DFT results

At the revPBE+D3 level, zinc-blende CuI shows a TO phonon frequency at Γ of 151 1/cm. Experiment gives it a zone-centre TO phonon of 128 cm⁻¹ (zinc blende, 190 K, Raman).